First-principles data

Calculations on monoclinic SnB₂S₄ [#14] with r2SCAN shifted to the HSE06 gap yield a calculated onset above band gap of 0.37 eV, an onset of direct absorption at 10 per μm of 3.11 eV, a direct absorption at 589 nm of 0.00 per μm and an efficiency of an ideal solar cell 0.5 μm thick by direct absorption of 6.6 %.

Calculations on moëloite (Pb₆Sb₆S₁₇) with r2SCAN shifted to the HSE06 gap yield a calculated onset above band gap of 0.51 eV, an onset of direct absorption at 10 per μm of 2.52 eV, a direct absorption at 589 nm of 1.2 per μm and an efficiency of an ideal solar cell 0.5 μm thick by direct absorption of 16.8 %.

With r2SCAN+rVV10 shifted to the HSE06 gap, we obtain for monoclinic Li₂YScTe₄ [#10] a calculated onset above band gap of 0.80 eV, an onset of direct absorption at 10 per μm of 2.38 eV, a direct absorption at 589 nm of 0.49 per μm and an efficiency of an ideal solar cell 0.5 μm thick by direct absorption of 14.5 %.

Calculations on AgMnV2O7 [C2] with r2SCAN+U shifted to the HSE06 gap yield a calculated onset above band gap of 0.02 eV, an onset of direct absorption at 10 per μm of 2.18 eV, a direct absorption at 589 nm of 7.5 per μm and an efficiency of an ideal solar cell 0.5 μm thick by direct absorption of 23.4 %.

With r2SCAN+rVV10 shifted to the HSE06 gap, we obtain for rhombohedral Cu₂ZrBr₆ [#148] a calculated onset above band gap of 0.23 eV, an onset of direct absorption at 10 per μm of 2.84 eV, a direct absorption at 589 nm of 0.00 per μm and an efficiency of an ideal solar cell 0.5 μm thick by direct absorption of 6.8 %.

With r2SCAN+rVV10 shifted to the HSE06 gap, we obtain for monoclinic VSeBr [#12] a calculated onset above band gap of 0.04 eV, an onset of direct absorption at 10 per μm of 1.94 eV, a direct absorption at 589 nm of 21 per μm and an efficiency of an ideal solar cell 0.5 μm thick by direct absorption of 32.0 %.

With r2SCAN+rVV10 shifted to the HSE06 gap, we obtain for Bi3Te2Cl10 [P-1] a calculated onset above band gap of 0.02 eV, an onset of direct absorption at 10 per μm of 1.78 eV and an efficiency of an ideal solar cell 0.5 μm thick by direct absorption of 19.5 %.

Calculations on monoclinic ordered KTe₀.₅Se₁.₅ [#14] with r2SCAN+rVV10 shifted to the HSE06 gap yield a calculated onset above band gap of 0.14 eV, an onset of direct absorption at 10 per μm of 2.98 eV, a direct absorption at 589 nm of 0.00 per μm and an efficiency of an ideal solar cell 0.5 μm thick by direct absorption of 8.6 %.

With r2SCAN shifted to the HSE06 gap, we obtain for trigonal TlPd₂S₃ [#164] a calculated onset above band gap of 0.01 eV, an onset of direct absorption at 10 per μm of 1.40 eV, a direct absorption at 589 nm of 41 per μm and an efficiency of an ideal solar cell 0.5 μm thick by direct absorption of 32.4 %.

With r2SCAN shifted to the HSE06 gap, we obtain for orthorhombic NaLa₂GaS₅ [#36] a calculated onset above band gap of 0.39 eV, an onset of direct absorption at 10 per μm of 3.70 eV, a direct absorption at 589 nm of 0.00 per μm and an efficiency of an ideal solar cell 0.5 μm thick by direct absorption of 11.0 %.

With r2SCAN+U shifted to the HSE06 gap, we obtain for monoclinic Ca₂LaMoO₆ [#14] a calculated onset above band gap of 0.58 eV, an onset of direct absorption at 10 per μm of 2.07 eV, a direct absorption at 589 nm of 8.8 per μm and an efficiency of an ideal solar cell 0.5 μm thick by direct absorption of 8.5 %.

With r2SCAN+U shifted to the HSE06 gap, we obtain for Ba2ZrWO6 [I4/mmm] a calculated onset above band gap of 2.16 eV, an onset of direct absorption at 10 per μm of 2.57 eV, a direct absorption at 589 nm of 0.065 per μm and an efficiency of an ideal solar cell 0.5 μm thick by direct absorption of 0.5 %.